Simulation summary

Compound & Symmetry & Case & Theory & Result & experimental value \\
\hline
orthorhombic ZnBi & #61 & +4.5% isotropic strain within the (001) plane & r2SCAN meta-GGA & near-Fermi-level density of states (DOS, window half-width ≈ 0.4 eV) 0.133 states/eV per atom & - \\
monoclinic Li2VAlO4 & #10 & - & DFT (PBEsol) & magnetization M 0.25 μB/atom & - \\
Cr2O3 & R-3c & +0.5% biaxial strain in the (0001) plane & PBEsol+U & largest atomic spin magnetic moment 2.932 μB & unstrained Cr2O3 (corundum, R-3c): ordered moment = 2.76 μB (for Cr) \\
tetragonal CdZnO2 & #123 & P = 6 GPa & revTPSS & near-Fermi-level density of states (DOS, window half-width ≈ 0.2 eV) 0.075 states/eV per atom & - \\
InP3O9 & Cc & -1% biaxial strain in the (001) plane & r2SCAN meta-GGA & strain energy E_s 1.341 meV per atom; mean in-plane normal stress in the tension-positive convention -1.272 GPa & - \\
orthorhombic Cd3Mg4O7 & #44 & - & DFT-LDA & mean atomic volume 13.3 A^3/atom & - \\
3C-carborundum & - & - & Tersoff (force field) & relative total energy (Cm phase taken as zero) -646.2 meV per atom & - \\
monoclinic Hf2VN3 & #10 & - & MACE-MPA-0 (machine-learned potential) & Hill-averaged shear modulus G_H 115.3 GPa; modulus of elasticity (Hill average) 298.0 GPa; ν_H 0.293; longitudinal acoustic velocity (polycrystalline average) 5.874 km/s; aggregate shear-wave velocity V_S 3.180 km/s; Θ_D (elastic) 476.2 K & - \\